Computed values

Task: estimate the TASK result for tetragonal Sr3Lu2O5Te in P4/mmm, No. 123.
Answer: electron effective mass 0.49 mₑ